We ran unimolecular rate theory on ωB97M(2)//PBE0-D3(BJ) on gaseous CH3CH2NCH2 (10 Pa in 100 Pa of N2) (remark: the same calculation in ωB97M-V missed its lab check on main-group rates; faster routes may be missing) and found that its upper bound on the total one-step unimolecular decomposition rate constant, as log10(k/s⁻¹), at 100 °C is -24.1, its upper bound on the total one-step unimolecular decomposition rate constant, as log10(k/s⁻¹), at 200 °C is -15.0, its upper bound on the total one-step unimolecular decomposition rate constant, as log10(k/s⁻¹), at 300 °C is -9.2, its upper bound on the total one-step unimolecular decomposition rate constant, as log10(k/s⁻¹), at 400 °C is -5.3 and its temperature for an upper-limit total one-step unimolecular decomposition rate of 0.01 s⁻¹ is 525 °C.